Simulation summary

RPBE-D3//r2SCAN+rVV10 run on 1,3-dimethylimidazol-2-ylidene adsorbed on hydroxylated α-Al2O3(0001), with 15.3 bridging OH per nm², 0.73 intact molecules per nm² (remark: not checked against measurements) finished: E_ads (negative for stable adsorption) = -0.91 eV
RPBE at r2SCAN's lattice run on wurtzite gallium nitride, hydrogen at an interstitial site (H_i), charge state +1, C_3v symmetry finished: bond length r(H–N) in the defect centre = 1.013 Å
DD-r2SCAN run on silicon-I, hydrogen–platinum defect pair (H_i–Pt_Si), total magnetic moment 0 μB for q = +1 and 1 μB for q = 0 (remark: other motions may carry the capture; such barriers missed their lab check, and real ones can be far lower) finished: activation barrier for capture of a hole at charge 0, Marcus model = 0.04 eV
LC-ωPBE-D3(BJ)/SMD//B3LYP-D4 with no outer waters run on aqueous conversion of [Ru(NO3)(OH)(H2O)4] (octahedral, singlet, ligand bound by 1 O) to [Ru(NO3)(OH)(H2O)3] (octahedral, singlet, ligand bound by 2 O), balanced by liquid water; ligand, in any protonation state: nitrate (remark: not checked against measurements) finished: ΔG°(25 °C) = 8.4 kJ/mol
r2SCAN-D4//ωB97X-D3(BJ) run on electron-impact ion-pair formation from gas-phase TeO2F2 giving rearranged TeO2F⁺ and F⁻ (remark: not checked against measurements) finished: thermodynamic threshold energy at 0 K = 10.10 eV
RPBE on r2SCAN+rVV10 geometries run on Mn adatom on free-standing single-layer hexagonal BN with a four-atom vacancy (one N plus its three nearest neighbours) and 6 O-substituted rim atoms (remark: the same calculation in r2SCAN+rVV10 missed its lab check) finished: binding energy at the global-minimum site with respect to the free atom, positive if bound = -0.09 eV, ΔE_min (ref. adatom on pristine sheet) = 0.02 eV
DFT-r2SCAN run on interstitial O at the coincidence interface of Al3Sc(111) with N-terminated WC-type TaN(0001), most stable site, one solute atom per 0.87 nm², matched at 1:4 surface cells, rotated by 0°, TaN strained by -1.6% and -1.6% (remark: an idealized interface, with no sites tried inside the TaN) finished: distance from the O solute to the nearest Al atom = 1.80 Å, distance from the O solute to the nearest Sc atom = 2.07 Å, Voronoi polyhedral volume of the O solute atom = 10.1 Å3
r2SCAN+rVV10//rev-vdW-DF2 run on AlCp adsorbed on Al/Ni-terminated NiAl(110) (remark: the same calculation in rev-vdW-DF2 missed its lab check on binding energies) finished: adsorption free energy in the harmonic approximation at 200 °C and 10 Pa = -1.62 eV, adsorption free energy in the harmonic approximation at 300 °C and 10 Pa = -1.38 eV, adsorption free energy in the harmonic approximation at 400 °C and 10 Pa = -1.14 eV
r2SCAN-D4//ωB97X-D3(BJ) run on the gas-phase dissociative electron attachment e⁻ + Ir(cod) → Ir⁻ + cod, cod: 1,5-cyclooctadiene (remark: not checked against measurements) finished: thermodynamic threshold energy at 0 K = 1.95 eV
ωB97M-V/SMD//B3LYP-D4 run on the second transition state in the aqueous cleavage of the Si-F bond of Si(OH)3-F by acid hydrolysis with H3O⁺, 3 further explicit waters, etchant at 1 mol/L, associative path; at this point: Si-F breaks and 2 H transfers finished: Si-F WBO (bond to leaving group) = 0.18, net atomic charge of the silicon centre from intrinsic atomic orbitals = 1.94 e, IAO charge q(F) of the leaving atom = -0.59 e
r2SCAN+rVV10 run on freestanding (001)-oriented tetragonal ZrO2 (P42/nmc) thin film with a thickness of 5 cation layers, indexed with a = 3.6 Å, b = 3.6 Å, c = 5.2 Å, no adsorbates (remark: not checked against measurements; the k-mesh can miss a band edge) finished: ionisation energy I (mean of top and bottom faces) = 7.60 eV, mean electron affinity of the two faces = 3.68 eV, theoretical electronic band gap (counting any surface states) = 3.92 eV
DFT-PBEsol run on Ge(100)-2×1 saturated with one OH and one H per dimer (OH groups aligned on one side of the row), band of the Ge-O stretch of OH bonded to Ge (2 modes per cell) at the reacting site after the step O-H* + SiMe3(NMe2) → O-SiMe3* + HNMe2, cell covering 1.3 square nanometres (remark: not checked against measurements; the product may have lower forms) finished: IR intensity per cell with the field normal to the surface = 30 km/mol
ωB97M-V/SMD//B3LYP-D4 run on Si–O bond cleavage in Si(OSiH3)F2-OSiH3 (a cluster model of SiO2) by NH2O⁻ in aqueous solution, 3 additional explicit H₂O, etchant at 1 mol L⁻¹, associative reaction path (remark: this method missed its lab check) finished: electronic energy of the reactant complex relative to the isolated reactants = -35.0 kJ/mol, E_elec rel. to isolated reactants (TS1, Si-O formation/H transfer) = -30.9 kJ/mol, electronic energy of INT1 (adduct) relative to the isolated reactants = -143.6 kJ/mol, electronic energy of TS2 (Si–O bond formation) relative to separated reactants = -104.1 kJ/mol, E_el(INT2, adduct) − E_el(separated reactants) = -126.1 kJ/mol, electronic energy ΔE of the third TS (rupture of the Si–O bond) measured from the isolated reactants = -76.8 kJ/mol
rev-vdW-DF2 run on (0001) face of bare ruthenium, ordered monolayer of the carboxylic acid C12H24O2 (R-COOH → RCOO* + ½ H2, R = undecyl), coverage 3.97 molecules nm⁻², 1 per surface cell (remark: this kind of calculation missed its lab check) finished: monolayer thickness (top atom of the uncoated surface to top atom of the molecules, excluding H) = 12.8 Å
DFT-PBEsol run on single Mo adatom on Co-substituted Cu(100) (Co in 1/4 of the top layer) (remark: functionals disagree on its spin; the added element's arrangement is assumed) finished: energy change on swapping places with a surface atom = -0.391 eV
dielectric-dependent range-separated hybrid r2SCAN run on coplanar Se vacancy pair on neighbouring sites in free-standing 1T-HfSe2 monolayer (remark: a shallow level, mostly set by the cell's size; depends on the cell's size; such values missed their lab check) finished: (0/+) charge transition level above the VBM = 1.50 eV, (0/+) charge transition level below the CBM = 0.56 eV, vacuum-referenced (+1/0) charge transition level = -5.00 eV